Relaxed structures from a DFT study of Cl on Te's site at the Te core of the 30° Shockley partial in ZnTe (F-43m)

They can include metastable forms and reference structures, such as a clean host or a free molecule. Learned potentials proposed many of the starting structures, and made any amorphous part.

The defect in the dipole's cell (ClTe287Zn288, charge -1), relaxed in r2SCAN:
576
Lattice="23.1802 -21.2111 1.0321 21.8721 21.2111 -1.1864 0 0 17.2967" pbc="T T T"
Te 11.87 10.116 -0.566
Zn 29.382 11.082 -0.529
Te 29.387 13.7 -0.495
Te 16.89 6.565 -0.364
Zn 11.913 7.415 -0.429
Zn 26.915 7.535 -0.409
Te 19.396 10.114 -0.377
Te 26.901 10.167 -0.432
Zn 14.375 10.978 -0.441
Zn 21.889 11.012 -0.374
Te 14.411 13.656 -0.444
Te 21.918 13.663 -0.355
Zn 16.923 14.525 -0.366
Zn 24.418 14.57 -0.386
Zn 16.869 3.894 -0.257
Zn 24.507 3.983 -0.255
Te 24.444 6.623 -0.344
Zn 19.378 7.452 -0.338
Te 24.469 17.212 -0.316
Zn 19.505 18.085 -0.27
Te 22.047 3.079 -0.227
Zn 14.709 0.337 -0.051
Zn 29.672 0.513 -0.06
Te 19.766 -0.454 -0.02
Te 27.245 -0.448 -0.04
Zn 22.224 0.439 -0.049
Te 24.944 -3.973 0.133
Zn 19.897 -3.092 0.123
Te 17.431 -3.988 0.19
Zn 27.433 -3.1 0.159
Te 32.582 -3.909 0.283
Te 15.014 -7.527 0.354
Zn 32.566 -6.608 0.375
Zn 12.49 -3.124 0.374
Zn 10.012 -6.62 0.591
Te 10.003 -4.024 0.642
Zn 35.122 -3.141 0.648
Te 40.164 -4.023 0.739
Zn 5.105 -3.079 0.812
Te 42.817 -0.466 0.894
Te 5.198 -0.434 0.932
Te 35.359 -0.448 0.939
Zn 40.36 0.448 0.95
Zn 2.75 0.452 1.025
Te 40.545 3.091 1.171
Cl 9.951 3.481 1.337
Zn 5.466 3.987 1.254
Zn 35.687 4.104 1.326
Te 35.673 6.711 1.4
Zn 8.083 7.502 1.448
Zn 33.17 0.738 1.542
Te 33.178 3.296 1.596
Zn 30.646 7.596 1.608
Te 30.646 10.21 1.617
Te 13.089 6.37 1.668
Te 28.187 6.657 1.748
Te 15.627 10.081 1.723
Zn 25.65 11.061 1.737
Zn 28.173 14.631 1.682
Zn 28.221 4.028 1.827
Te 20.689 6.604 1.827
Zn 15.497 7.385 1.755
Zn 23.169 7.502 1.814
Te 23.162 10.149 1.784
Zn 18.119 10.975 1.778
Te 18.166 13.643 1.794
Te 25.675 13.701 1.762
Zn 20.67 14.539 1.811
Te 18.283 3.064 1.906
Te 25.781 3.092 1.916
Zn 20.75 3.953 1.915
Te 20.73 17.192 1.882
Zn 23.242 18.102 1.858
Zn 12.819 2.551 2.012
Te 23.509 -0.45 2.125
Te 30.972 -0.433 2.129
Zn 18.461 0.422 2.125
Zn 25.965 0.455 2.099
Te 16.018 -0.47 2.187
Zn 11.691 0.458 2.163
Te 26.115 -18.104 2.267
Zn 21.18 -17.213 2.3
Te 21.178 -3.978 2.292
Te 28.735 -3.961 2.348
Zn 23.655 -3.094 2.278
Te 21.248 -14.568 2.381
Te 28.736 -14.564 2.382
Zn 23.758 -13.681 2.361
Te 23.775 -11.029 2.392
Zn 26.282 -10.153 2.41
Zn 18.785 -10.14 2.43
Te 18.755 -7.507 2.416
Te 26.271 -7.494 2.384
Zn 21.24 -6.619 2.368
Zn 28.774 -6.631 2.436
Zn 16.162 -3.089 2.353
Zn 31.242 -3.114 2.395
Zn 16.308 -13.649 2.47
Te 16.292 -11.027 2.509
Te 31.289 -11.032 2.494
Zn 13.765 -6.661 2.536
Te 13.729 -4.059 2.511
Zn 33.813 -10.192 2.608
Te 33.82 -7.501 2.561
Zn 11.276 -10.136 2.676
Te 11.267 -7.525 2.722
Zn 36.343 -6.676 2.743
Te 36.393 -3.998 2.813
Zn 8.881 -2.954 2.833
Te 6.364 -3.95 2.939
Zn 38.931 -3.135 2.905
Te 9.036 -0.322 2.927
Te 39.089 -0.469 3.097
Zn 44.074 0.448 3.069
Zn 6.556 0.452 3.068
Zn 36.663 0.507 3.125
Te 1.478 -0.453 3.166
Zn 39.351 4.013 3.348
Te 6.703 3.111 3.419
Te 36.843 3.127 3.461
Zn 9.212 4.022 3.542
Te 9.341 6.661 3.63
Zn 34.423 7.588 3.585
Zn 11.922 7.43 3.721
Zn 31.88 4.139 3.778
Te 31.919 6.74 3.754
Te 11.875 10.124 3.757
Zn 29.384 11.085 3.792
Te 29.388 13.705 3.829
Te 16.917 6.588 3.925
Zn 26.917 7.537 3.913
Te 19.406 10.129 3.943
Te 26.903 10.17 3.891
Zn 14.381 10.982 3.866
Zn 21.898 11.021 3.947
Te 14.413 13.658 3.88
Zn 24.423 14.575 3.932
Te 29.486 3.131 3.995
Te 24.447 6.626 3.978
Zn 19.398 7.472 3.977
Te 21.923 13.67 3.966
Zn 16.925 14.526 3.955
Te 24.474 17.216 4
Te 14.647 2.999 4.06
Te 22.05 3.083 4.098
Zn 17.073 3.937 4.098
Zn 24.51 3.985 4.067
Zn 19.506 18.085 4.054
Te 19.78 -0.459 4.291
Te 27.242 -0.446 4.283
Zn 22.233 0.443 4.269
Zn 29.67 0.513 4.263
Zn 24.91 -17.214 4.444
Zn 19.905 -3.096 4.45
Zn 14.848 0.409 4.435
Te 22.391 -18.113 4.454
Te 24.991 -14.562 4.52
Te 22.504 -7.5 4.534
Zn 24.998 -6.624 4.535
Te 17.441 -3.997 4.512
Te 24.941 -3.971 4.455
Zn 27.43 -3.098 4.483
Te 12.449 -0.616 4.513
Te 17.519 -14.564 4.619
Zn 20.021 -13.673 4.552
Zn 27.513 -13.692 4.553
Te 20.026 -11.032 4.586
Te 27.534 -11.027 4.578
Zn 22.524 -10.147 4.553
Te 30.055 -7.489 4.615
Zn 17.495 -6.625 4.582
Te 32.58 -3.912 4.607
Zn 15.041 -10.155 4.687
Zn 30.052 -10.169 4.656
Te 15.02 -7.539 4.69
Zn 32.565 -6.612 4.7
Zn 12.502 -3.191 4.707
Te 12.536 -11.01 4.82
Zn 10.013 -6.622 4.898
Te 10.005 -4.014 4.965
Zn 35.121 -3.143 4.972
Te 40.164 -4.022 5.063
Zn 5.114 -3.082 5.11
Te 42.815 -0.466 5.219
Te 5.22 -0.437 5.204
Te 35.357 -0.449 5.263
Zn 10.056 0.311 5.312
Zn 40.358 0.447 5.276
Zn 2.768 0.456 5.322
Te 40.543 3.09 5.495
Te 10.589 2.992 5.618
Zn 5.511 3.976 5.612
Zn 35.686 4.104 5.65
Te 35.673 6.711 5.724
Zn 8.113 7.458 5.817
Zn 33.169 0.738 5.865
Te 33.177 3.296 5.92
Zn 30.647 7.599 5.932
Te 30.646 10.214 5.94
Zn 13.166 3.812 6.039
Te 13.119 6.518 5.975
Te 15.634 10.091 6.042
Zn 28.15 14.597 6.009
Te 20.698 6.609 6.148
Te 28.188 6.66 6.072
Zn 15.621 7.406 6.075
Zn 23.176 7.503 6.138
Te 23.16 10.147 6.107
Zn 18.132 10.982 6.1
Zn 25.647 11.049 6.062
Te 18.17 13.647 6.118
Te 25.657 13.684 6.086
Zn 20.675 14.542 6.134
Te 25.782 3.095 6.242
Zn 28.222 4.031 6.151
Te 20.736 17.195 6.204
Zn 23.25 18.106 6.177
Te 18.351 3.059 6.278
Zn 20.804 3.963 6.27
Zn 25.966 0.458 6.425
Te 23.51 -0.448 6.45
Te 30.972 -0.434 6.452
Zn 18.547 0.418 6.46
Te 26.148 -18.104 6.595
Zn 21.178 -17.213 6.626
Te 21.182 -3.978 6.62
Zn 23.658 -3.092 6.603
Te 16.121 -0.507 6.564
Te 21.247 -14.569 6.704
Te 28.751 -14.573 6.719
Zn 23.755 -13.679 6.685
Te 23.773 -11.027 6.714
Zn 26.279 -10.152 6.732
Te 18.756 -7.506 6.744
Te 26.27 -7.493 6.706
Zn 21.241 -6.619 6.694
Te 28.734 -3.96 6.67
Zn 16.184 -3.134 6.685
Zn 31.242 -3.115 6.718
Zn 16.308 -13.65 6.796
Te 31.296 -11.067 6.834
Te 16.292 -11.029 6.839
Zn 18.784 -10.139 6.755
Zn 28.773 -6.63 6.757
Zn 33.808 -10.201 6.932
Te 33.819 -7.509 6.886
Zn 13.769 -6.668 6.869
Te 13.741 -4.068 6.862
Zn 11.274 -10.125 6.999
Te 11.263 -7.511 7.044
Zn 36.34 -6.679 7.066
Te 36.391 -4.001 7.137
Zn 8.792 -3.036 7.14
Zn 38.928 -3.137 7.228
Te 6.303 -3.994 7.263
Te 39.085 -0.47 7.42
Zn 6.501 0.391 7.38
Zn 44.087 0.447 7.387
Zn 36.66 0.505 7.448
Te 8.906 -0.477 7.486
Te 1.498 -0.449 7.476
Te 6.772 3.059 7.746
Zn 39.348 4.01 7.671
Te 36.84 3.126 7.784
Zn 9.387 3.771 7.862
Zn 34.423 7.59 7.908
Te 9.364 6.503 7.973
Zn 31.881 4.141 8.102
Te 31.919 6.742 8.078
Zn 11.872 7.408 8.116
Te 11.873 10.103 8.08
Zn 29.387 11.084 8.118
Zn 26.921 7.538 8.24
Te 26.905 10.17 8.217
Zn 14.381 10.973 8.192
Te 14.41 13.651 8.202
Te 29.392 13.703 8.153
Te 14.486 3.002 8.298
Te 29.487 3.133 8.32
Te 16.921 6.577 8.264
Te 24.45 6.627 8.305
Zn 19.411 7.464 8.301
Te 19.404 10.122 8.267
Zn 21.897 11.017 8.271
Te 21.919 13.666 8.292
Zn 16.923 14.524 8.278
Zn 24.419 14.571 8.259
Te 24.464 17.212 8.328
Te 22.073 3.08 8.446
Zn 16.961 3.914 8.367
Zn 24.528 3.988 8.404
Zn 19.504 18.084 8.374
Te 12.354 -0.564 8.539
Te 19.801 -0.461 8.645
Te 27.246 -0.444 8.606
Zn 22.253 0.44 8.608
Zn 29.673 0.515 8.587
Zn 14.748 0.339 8.677
Te 22.397 -18.114 8.775
Zn 24.918 -17.217 8.76
Te 24.989 -14.562 8.841
Te 24.945 -3.97 8.778
Zn 19.916 -3.1 8.782
Zn 27.432 -3.096 8.806
Te 17.519 -14.568 8.942
Zn 20.02 -13.675 8.875
Zn 27.509 -13.686 8.872
Te 20.028 -11.035 8.908
Te 27.532 -11.023 8.899
Zn 22.524 -10.147 8.876
Te 22.506 -7.5 8.857
Te 30.054 -7.487 8.935
Zn 17.5 -6.63 8.916
Zn 24.999 -6.623 8.858
Te 17.452 -4.001 8.855
Te 32.581 -3.913 8.931
Zn 15.041 -10.154 9.017
Zn 30.05 -10.164 8.974
Te 15.022 -7.537 9.025
Zn 32.565 -6.613 9.024
Zn 12.489 -3.088 9.029
Te 12.535 -11.006 9.141
Zn 10.018 -6.612 9.234
Te 10.003 -4.01 9.29
Zn 35.121 -3.144 9.297
Te 40.163 -4.024 9.385
Zn 5.1 -3.082 9.447
Te 42.817 -0.467 9.535
Te 35.358 -0.451 9.589
Te 5.191 -0.435 9.554
Zn 40.359 0.445 9.595
Zn 2.744 0.458 9.658
Te 40.541 3.089 9.817
Zn 5.53 3.974 9.893
Zn 35.686 4.104 9.974
Te 35.672 6.711 10.048
Zn 8.113 7.451 10.098
Zn 33.171 0.738 10.19
Te 10.679 2.974 10.171
Te 33.177 3.295 10.244
Te 13.143 6.563 10.324
Zn 30.649 7.6 10.258
Te 30.649 10.214 10.266
Zn 28.155 14.594 10.331
Zn 13.17 3.881 10.401
Te 28.189 6.66 10.398
Zn 15.642 7.437 10.412
Te 15.641 10.11 10.371
Te 23.158 10.144 10.433
Zn 18.141 10.99 10.426
Zn 25.646 11.049 10.387
Te 18.169 13.651 10.442
Te 25.659 13.686 10.411
Zn 28.228 4.032 10.48
Te 20.691 6.605 10.478
Zn 23.173 7.499 10.464
Zn 20.674 14.543 10.459
Te 20.728 17.195 10.528
Zn 23.238 18.105 10.502
Te 18.277 3.067 10.566
Te 25.79 3.094 10.576
Zn 20.754 3.956 10.577
Zn 11.186 0.307 10.652
Te 23.525 -0.451 10.783
Te 30.973 -0.433 10.777
Zn 18.503 0.428 10.778
Zn 25.978 0.458 10.753
Te 26.156 -18.102 10.91
Zn 21.174 -17.213 10.942
Te 21.192 -3.983 10.948
Zn 23.667 -3.095 10.93
Te 16.058 -0.475 10.851
Te 21.245 -14.568 11.027
Te 28.751 -14.573 11.029
Zn 23.752 -13.677 11.004
Te 23.771 -11.026 11.037
Te 26.269 -7.49 11.029
Zn 21.248 -6.624 11.02
Te 28.734 -3.957 10.993
Zn 16.175 -3.106 11.009
Zn 31.243 -3.113 11.042
Zn 16.309 -13.656 11.12
Te 31.298 -11.072 11.139
Zn 18.789 -10.148 11.08
Zn 26.276 -10.149 11.053
Te 18.766 -7.516 11.068
Zn 28.772 -6.625 11.077
Te 16.296 -11.036 11.162
Te 33.821 -7.514 11.209
Zn 13.761 -6.642 11.191
Te 13.724 -4.029 11.165
Zn 33.809 -10.207 11.257
Zn 11.279 -10.131 11.324
Te 11.268 -7.517 11.37
Zn 36.342 -6.683 11.392
Te 36.392 -4.003 11.461
Zn 8.814 -3.085 11.499
Te 6.308 -3.991 11.589
Zn 38.931 -3.137 11.553
Te 8.861 -0.463 11.738
Te 39.091 -0.471 11.744
Zn 44.069 0.448 11.711
Zn 6.44 0.487 11.716
Te 1.474 -0.451 11.803
Zn 36.664 0.505 11.772
Zn 39.351 4.01 11.996
Te 6.767 3.117 12.067
Te 36.843 3.126 12.108
Zn 34.424 7.588 12.233
Zn 9.376 3.913 12.272
Te 9.345 6.594 12.29
Zn 31.885 4.14 12.428
Te 31.92 6.741 12.403
Te 11.876 10.114 12.411
Zn 29.386 11.084 12.443
Zn 11.876 7.421 12.479
Te 26.903 10.168 12.541
Zn 14.384 10.977 12.529
Te 14.412 13.654 12.53
Te 29.39 13.704 12.48
Te 14.48 3.051 12.641
Te 29.492 3.131 12.647
Te 16.918 6.586 12.599
Te 24.444 6.625 12.631
Zn 19.408 7.468 12.634
Zn 26.916 7.536 12.564
Te 19.402 10.124 12.595
Zn 21.895 11.016 12.597
Te 21.917 13.665 12.616
Zn 16.924 14.524 12.607
Zn 24.415 14.569 12.584
Zn 16.972 3.926 12.712
Zn 24.504 3.985 12.722
Te 24.457 17.211 12.65
Zn 19.505 18.085 12.703
Te 22.04 3.082 12.757
Te 19.791 -0.458 12.947
Te 27.249 -0.445 12.937
Zn 22.243 0.443 12.922
Zn 29.676 0.513 12.914
Te 12.348 -0.481 12.996
Zn 14.789 0.427 12.999
Te 22.387 -18.113 13.091
Zn 24.904 -17.212 13.063
Te 24.947 -3.972 13.108
Zn 19.914 -3.097 13.098
Zn 27.435 -3.097 13.132
Te 24.987 -14.559 13.158
Zn 20.021 -13.676 13.2
Zn 27.508 -13.685 13.186
Te 20.029 -11.035 13.237
Te 27.531 -11.021 13.216
Zn 22.526 -10.148 13.203
Te 22.508 -7.502 13.186
Zn 17.502 -6.633 13.23
Zn 25 -6.624 13.185
Te 17.453 -4.004 13.16
Te 17.52 -14.568 13.268
Zn 15.042 -10.156 13.333
Zn 30.047 -10.16 13.28
Te 15.025 -7.539 13.33
Te 30.054 -7.483 13.251
Zn 32.566 -6.612 13.345
Te 32.582 -3.912 13.253
Zn 12.459 -3.092 13.315
Te 12.537 -11.008 13.467
Zn 10.023 -6.632 13.559
Te 10.004 -4.023 13.633
Zn 35.122 -3.143 13.62
Te 40.164 -4.024 13.712
Zn 5.092 -3.089 13.769
Te 42.818 -0.466 13.867
Te 5.175 -0.442 13.864
Te 35.36 -0.45 13.911
Zn 40.361 0.445 13.924
Zn 2.731 0.457 13.976
Zn 10.029 0.333 14.074
Te 40.543 3.089 14.142
Zn 5.467 3.989 14.201
Zn 35.689 4.104 14.299
Te 35.674 6.711 14.372
Zn 8.089 7.51 14.423
Zn 33.173 0.738 14.515
Te 10.536 3.002 14.5
Te 33.18 3.296 14.57
Zn 30.647 7.598 14.581
Te 30.646 10.213 14.591
Te 13.105 6.511 14.669
Te 28.187 6.658 14.722
Te 15.629 10.09 14.701
Zn 25.64 11.043 14.711
Te 25.651 13.679 14.735
Zn 28.144 14.591 14.658
Zn 13.129 3.79 14.803
Zn 28.221 4.029 14.8
Te 20.683 6.603 14.807
Zn 15.603 7.404 14.753
Zn 23.165 7.495 14.791
Te 23.153 10.14 14.758
Zn 18.128 10.979 14.755
Te 18.168 13.644 14.769
Zn 20.673 14.54 14.786
Zn 23.246 18.105 14.833
Te 18.261 3.068 14.907
Te 25.781 3.093 14.89
Zn 20.736 3.953 14.902
Te 20.733 17.194 14.856
Te 16.078 -0.491 15.134
Te 23.509 -0.45 15.104
Te 30.976 -0.434 15.102
Zn 18.509 0.43 15.086
Zn 25.965 0.456 15.076
Te 26.116 -18.101 15.22
Zn 21.178 -17.214 15.268
Te 28.739 -14.56 15.349
Zn 23.755 -13.68 15.328
Zn 21.243 -6.62 15.344
Te 21.182 -3.978 15.272
Te 28.737 -3.959 15.318
Zn 16.165 -3.121 15.307
Zn 23.66 -3.094 15.253
Te 21.247 -14.57 15.352
Zn 16.309 -13.65 15.445
Te 23.775 -11.028 15.362
Zn 26.28 -10.151 15.377
Zn 18.786 -10.14 15.405
Te 18.758 -7.507 15.394
Te 26.272 -7.493 15.354
Zn 28.775 -6.629 15.4
Zn 31.245 -3.114 15.366
Te 16.294 -11.029 15.485
Te 31.288 -11.029 15.459
Te 33.82 -7.503 15.533
Zn 13.762 -6.643 15.488
Te 13.717 -4.039 15.454
Zn 33.81 -10.193 15.588
Zn 11.276 -10.13 15.649
Te 11.268 -7.518 15.7
Zn 36.342 -6.677 15.718
Te 36.392 -3.999 15.785
Zn 8.775 -3.044 15.807
Te 6.289 -4 15.914
Zn 38.93 -3.136 15.878
Zn 6.472 0.377 16.033
Zn 44.083 0.446 16.041
Te 1.491 -0.45 16.139
Te 39.088 -0.469 16.07
Zn 36.663 0.506 16.097
Te 8.869 -0.493 16.206
Zn 39.353 4.012 16.32
Te 6.63 3.066 16.368
Te 36.845 3.127 16.434
Zn 9.101 4.004 16.486
Te 9.33 6.651 16.589
Zn 34.424 7.588 16.557
Te 31.92 6.74 16.726
Zn 31.881 4.139 16.751
Te 14.398 2.994 17.031
Te 29.487 3.13 16.968
Te 12.335 -0.627 17.176
Te 22.389 -18.114 17.421
Zn 24.906 -17.214 17.4
Te 24.987 -14.561 17.486
Zn 20.023 -13.675 17.525
Zn 27.505 -13.684 17.513
Te 27.532 -11.02 17.545
Zn 22.527 -10.149 17.527
Te 22.507 -7.502 17.508
Zn 25.001 -6.625 17.508
Te 17.521 -14.566 17.591
Te 20.029 -11.034 17.559
Zn 30.045 -10.151 17.616
Te 30.053 -7.476 17.581
Zn 17.491 -6.617 17.557
Zn 15.039 -10.145 17.656
Te 12.537 -11.009 17.79
